Simulation summary

## orthorhombic CaHfO3 (Pnma)
r²SCAN results
electron DOS mass: 0.93 m_e
hole density-of-states effective mass: 2.20 m_e
smallest splitting between the lowest and next conduction bands near the conduction band minimum: 0.10 eV
electron effective mass in the lightest direction: 0.71 m_e
electron effective mass in the heaviest direction: 1.31 m_e
splitting between the spin-up and spin-down conduction band minima: 0.00 eV

## MoO24Sb14 (P1, #1)
a calculation of effective masses (r2SCAN on HSE06's structure, without spin-orbit coupling) results
electron DOS mass: 5.01 m_e
hole density-of-states effective mass: 12.56 m_e
average hole effective mass: 39.87 m_e
smallest splitting between the lowest and next conduction bands near the conduction band minimum: 0.03 eV
electron effective mass in the lightest direction: 2.62 m_e
electron effective mass in the heaviest direction: 8.41 m_e

## B5Lu3O12 (Pmna, #53)
r²SCAN results
electron DOS mass: 1.06 m_e
hole density-of-states effective mass: 8.58 m_e
smallest splitting between the lowest and next conduction bands near the conduction band minimum: 0.15 eV
electron effective mass in the lightest direction: 0.99 m_e
electron effective mass in the heaviest direction: 1.25 m_e
splitting between the spin-up and spin-down conduction band minima: 0.00 eV

## Ag2GeTe2S (Cmc21)
r2SCAN+rVV10 results
electron DOS mass: 0.11 m_e
hole density-of-states effective mass: 1.41 m_e
smallest splitting between the lowest and next conduction bands near the conduction band minimum: 0.63 eV
electron effective mass in the lightest direction: 0.08 m_e
electron effective mass in the heaviest direction: 0.18 m_e
splitting between the spin-up and spin-down conduction band minima: 0.00 eV

## BeS4Zn3 (R3m, #160)
a calculation of effective masses (r2SCAN on HSE06's structure, without spin-orbit coupling) results
electron DOS mass: 0.23 m_e
hole density-of-states effective mass: 1.74 m_e
average hole effective mass: 0.80 m_e
smallest splitting between the lowest and next conduction bands near the conduction band minimum: 0.99 eV
electron effective mass in the lightest direction: 0.24 m_e
electron effective mass in the heaviest direction: 0.24 m_e

## potassium tellurite (P-3, #147)
r2SCAN, without spin-orbit coupling, at 300 K results
electron DOS mass: 1.93 m_e
hole density-of-states effective mass: 3.23 m_e